SiHCl3 adsorbed on Si-terminated IrSi(011) (axes b < a < c) precovered with 2.5 CH2CHCH2 per nm² (A = 1.57 nm²) was studied in RPBE//rev-vdW-DF2 (remark: the same calculation in rev-vdW-DF2 missed its lab check on clean surfaces), where its adsorption energy (negative if bound) equals 0.25 eV and its change in adsorption energy from the clean surface (positive if weaker) equals 0.00 eV.

Within dielectric-dependent range-separated hybrid r2SCAN, Nb on Mo's site beside Cl on S's site in free-standing monolayer 2H-MoS$_2$ (remark: such values missed their lab check) is found to have a transition level above valence band (0/-1) of 2.59 eV, a transition level below conduction band (0/-1) of 0.17 eV and a transition level relative to the vacuum level (0/-1) of -4.07 eV.

Within r2SCAN+rVV10, anatase-type TiO$_2$ with Ti-site co-doping by 2 La and 1 W per 16 formula units (lowest-energy configuration found, zero stress, space group P1) (remark: not checked against measurements) is found to have a largest displacement of O from its ideal site of 0.91 Å.

Within ωB97M-V/SMD//B3LYP-D4, the reaction of the HF$_2$⁻ anion with Si(OH)$_3$–OSiH$_3$ (model compound for SiO$_2$) that cleaves the Si–O linkage in water (6 additional explicit H₂O, etchant at 1 mol L⁻¹, associative reaction path) (remark: this method missed its lab check; the change with temperature is unreliable) is found to have a Gibbs energy barrier at 80 °C (largest rise from the reactants or any minimum reached first) of 67.7 kJ/mol and a log10 of the Eyring rate per bond in s⁻¹ (80 °C, 1 mol/L of etchant) of 2.9.

Within optB88-vdW//rev-vdW-DF2, the reaction Ru(C6H6)(chd)* → Ru(cyclo[CCHCHCHCHCH])(chd)* + H* on Al-terminated RuAl(100) precovered with 22.3 Ru per nm² (1.61 nm² cell, chd: 1,3-cyclohexadiene) (remark: the same calculation in rev-vdW-DF2 missed its lab check on clean surfaces' barriers; the surface itself rearranges; an adsorbate's ring lies on the surface, and has nearly left its metal; it may split as it lands; the barrier may be far too high, as the path may not begin at the reactant's lowest pose; the program warned about an electronic state; the search may have missed a lower arrangement of the layer; a lower path, on which other bonds change too, may exist; the barrier may be too low, as DFT didn't follow the whole path) is found to have an activation barrier from the adsorbed reactant of 1.54 eV.

Within r2SCAN ΔSCF on HSE06 geometries, an O atom (bonded to 4 Hf at 2.11 to 2.53 Å; 4.5 Å from the defect's centre; 3.4 Å into the amorphous HfO2 from the other interface) at an O vacancy (charge +2; 4.1 Å into the amorphous HfO2 from the interface) in a stack of HfO$_2$ on Al$_2$O$_3$ (both amorphous) (remark: atoms' shifts narrowly missed their lab check; one small model of the interface) is found to have a core-level O 1s binding-energy shift (relative to the same atom without the defect) of 0.33 eV.

An O atom (bonded to 3 Ga; 3.67 Å from the defect) at interstitial H (charge +1; as a hydroxyl; nearest metals Ga at 2.4 Å, In at 2.8 Å, Ga at 2.8 Å, Ga at 3.0 Å and In at 3.1 Å) in a-InGaZnO (In:Ga:Zn = 1:4:1) was studied in r²SCAN (remark: not checked against measurements; a learned potential made the glass; without the cell's charged background, about 0.2 eV higher per unit of positive charge; with the core hole its sign may differ), where its initial-state O 1s binding-energy shift (relative to its element's mean in the defect-free film) equals -0.19 eV and its initial-state O 1s binding-energy shift (relative to the same atom without the defect) equals 0.17 eV.

Within rev-vdW-DF2 on r2SCAN+rVV10 geometries, one H2O molecule in low-k organosilicate glass (SiCOH) with a 2:3 CH3:Si ratio (Si$_{27}$C$_{18}$O$_{45}$H$_{54}$ supercell) (at one cell's bottleneck, in a ring of 12 Si and 12 O atoms, centred 2.22 Å from the nearest atom of the undisturbed glass, closest contact H to H 1.95 Å) (remark: not checked against measurements; the glass is a bond-switching model; a lower path may be missing) is found to have a barrier to permeation (highest point of the easiest path through the glass, relative to the free gas) of 0.20 eV and a barrier to diffusion (highest point of the easiest path through the glass, relative to the lowest site) of 0.64 eV.

Within HSE06, a Ge dangling bond (backed by two Ge and one Si) near the interface of SiO2 on relaxed Si0.25Ge0.75(001) (0.5 Å into the Si0.25Ge0.75 from interface 2, total charge 0, reaction: Ge-H → bare Ge + H in a nearby bond) (remark: one path at one site in one model; this method missed its lab check) is found to have a reaction energy (final less initial state) of 1.40 eV.

Within r2SCAN ΔSCF, the nearest metal to an H on metal at interstitial H (charge -1) in a-InGaO (In:Ga = 1:2) (remark: not checked against measurements; a learned potential made the glass; without the cell's charged background, about 0.2 eV higher per unit of positive charge; some sites include a lasting rearrangement of the glass; most sites probably have a lower form) is found to have a core-level In 3d binding-energy shift (relative to its element's mean in the defect-free film, lowest of 10 sites where that is In) of -0.69 eV, a core-level In 3d binding-energy shift (relative to its element's mean in the defect-free film, highest of 10 sites where that is In) of 0.29 eV, a core-level In 3d binding-energy shift (relative to its element's mean in the defect-free film, mean over the 3 sites where it's bonded to 4 O and 1 H) of -0.01 eV and a core-level In 3d binding-energy shift (relative to its element's mean in the defect-free film, mean over the 6 sites where it's bonded to 5 O and 1 H) of -0.19 eV.

Within r²SCAN, an O atom (bonded to 3 In; 3.16 Å from the defect) at interstitial H (charge -1; as H on metal; nearest metals Ga at 1.7 Å, Ga at 2.0 Å, In at 3.1 Å, In at 3.1 Å and In at 3.3 Å) in a-InGaO (In:Ga = 1:1) (remark: such values missed their lab check; a learned potential made the glass; usually not the lowest form at this charge) is found to have a quadrupole coupling C_Q of ¹⁷O of 6.10 MHz and a field-gradient asymmetry η of 0.38.

the gas-phase ion-pair formation e⁻ + Hdmamp → CH3C(CH2)(CH3)OH⁻ + NMe2⁺ (rearranged) + e⁻ (parent molecule: 1-dimethylamino-2-methyl-2-propanol) was studied in B2GP-PLYP-D3(BJ)//ωB97X-D3(BJ) (remark: not checked against measurements), where its thermochemical threshold energy at 0 K equals 8.46 eV.

Within r²SCAN, the In_As point defect near the HfO$_2$/In-terminated InAs(001) heterointerface (5.0 Å into the InAs from interface 2, the lower cation-terminated (001) face of InAs against HfO2, at a site bonded to 4 In, Fermi level at the VBM of InAs, against tetragonal In and grey As) (remark: one site in one model; includes a wider rearrangement of the stack; not checked against measurements) is found to have a formation energy (charge +3) of 3.06 eV.

F on C's site next to Sc on Si's site in 4H-SiC in P63mc (4H polytype, charge +1, spin 1/2, on the hexagonal site of C and the quasi-cubic site of Si, about Cs symmetry, nucleus: Sc with 4 C at 2.08 to 2.94 Å and 1 F at 2.12 Å, part of the defect, 3.0 Å from the atom with the most spin) was studied in HSE06 (remark: not checked against measurements), where its quadrupole coupling eQVzz/h of ⁴⁵Sc equals -15.8 MHz and its field-gradient asymmetry η equals 0.33.

The mean spectrum of 8 random O atoms in a-GaZnO (Ga:Zn = 5:1) (quenched sample no. 3, free of defects, convolved with a 1 eV broadening function, energies calibrated on the observed peak of ZnO) was studied in LAK with a full core hole on r2SCAN geometries (remark: such values missed their lab check; a learned potential made the glass), where its onset of the O K-edge absorption (where the cross-section reaches 0.25 Mb) equals 532.45 eV, its centroid of the O K-edge absorption (over 528 to 548 eV) equals 538.72 eV and its peak energy of the O K-edge absorption (the only peak) equals 534.9 eV.

Within RPBE on rescaled rev-vdW-DF2 geometries, the Zr_Si defect 2.1 Å beneath the Sc-terminated (010) surface of ScSi (cell axes ordered c < a < b, Zr displaced from the lattice site after relaxation) (remark: the same calculation in rev-vdW-DF2 missed its lab check on pure metals; a host atom moved far off its site; reference state: run without spin, though it may be magnetic) is found to have a segregation energy (from the like site 5.4 Å deep, negative if this site is favored) of -0.75 eV.